{"formula": "CrNb₂", "sg": "I4/mmm, tetragonal", "xc": "r2SCAN meta-GGA", "interband part of Im ε(ω) at a photon energy of 3 eV": 24, "interband part of Im ε(ω) at a photon energy of 5 eV": 16}
{"formula": "SrCo2Sb2", "sg": "I4/mmm", "xc": "r2SCAN meta-GGA", "interband part of Im ε(ω) at a photon energy of 3 eV": 7.6, "interband part of Im ε(ω) at a photon energy of 5 eV": 7.3}
{"formula": "Ca₂FN₂", "sg": "C2/c, monoclinic", "xc": "r2SCAN meta-GGA", "interband part of Im ε(ω) at a photon energy of 3 eV": 1.2, "interband part of Im ε(ω) at a photon energy of 5 eV": 2.4}
{"formula": "CaGaGeY", "sg": "Amm2, orthorhombic", "xc": "r2SCAN meta-GGA", "interband part of Im ε(ω) at a photon energy of 0.5 eV": 19, "interband part of Im ε(ω) at a photon energy of 0.75 eV": 19, "interband part of Im ε(ω) at a photon energy of 1 eV": 12, "interband part of Im ε(ω) at a photon energy of 1.25 eV": 14, "interband part of Im ε(ω) at a photon energy of 1.5 eV": 16, "interband part of Im ε(ω) at a photon energy of 2 eV": 14}